Within r²SCAN molecular dynamics, the recoil ejection of Zr from the surface of fluorine-modified monoclinic ZrO2(-111) (formerly bare, O substituted by 2 F, 3.0 per nm²) (kick along the outward normal to the Zr atom, which has 4 Zr-O and 3 Zr-F bonds to the surface and lies 1.76 Å below the highest atom, 1.33 nm² cell at 0 K, one trajectory after a recoil of 20.15 eV) is found to have a polar emission angle of ZrF2O on clearing the surface of 59 deg, a surface-parallel component of the ZrF2O translational energy at escape of 1.49 eV, an internal kinetic energy E_kin,int of ZrF2O on clearing the surface of 2.49 eV, a total kinetic energy of the slab atoms at the moment the ZrF2O comes clear of 3.48 eV and a largest substrate-atom displacement u_max at the instant the emitted ZrF2O gets clear of 1.71 Å.
Within r²SCAN molecular dynamics, the recoil ejection of InF from the surface of fluorinated bixbyite-type In2O3(111) with a bridging F density of 3.4 nm⁻² (kick along the outward normal to the group InF as a whole with ligands that it shared with its neighbours, which has 3 In-O, 2 In-F and 2 F-In bonds to the surface and whose In lies 1.50 Å below the highest atom, 1.78 nm² cell at 0 K, one trajectory after a recoil of 12.94 eV) is found to have a polar emission angle of InF3 on clearing the surface of 29 deg, a surface-parallel component of the InF3 translational energy at escape of 0.13 eV, an internal kinetic energy E_kin,int of InF3 on clearing the surface of 0.96 eV, a total kinetic energy of the slab atoms at the moment the InF3 comes clear of 1.61 eV and a largest substrate-atom displacement u_max at the instant the emitted InF3 gets clear of 1.40 Å.